DFT results

| formula | case | theory | remark | result |
|---|---|---|---|---|
| fcc Cu(111) / bcc Mo(110) junction | stacking from bottom to top, 10:8 coincidence cell, strain ≤ 0.9%, close-packed rows rotated by 6° from one crystal to the next | r²SCAN + Landauer transport | this method missed its lab check; an idealized interface | specific resistance (resistance × area) 1.46 fΩ m²; mean electron reflectance for upward incidence from the lower Cu 61.5 %; R̄ (incident from top Mo) 63.2 %; specific Landauer conductance (per unit area) 0.4278 ×10¹⁵ S/m² |
| gaseous GeCl(NH2)3⁻ | doublet, anion of: triaminochlorogermane | ωB97X-D3(BJ) | - | minimum Hirshfeld fragment spin population ρs among the NH₂ ligands 0.05; maximum integrated Hirshfeld spin density on one amido group 0.17 |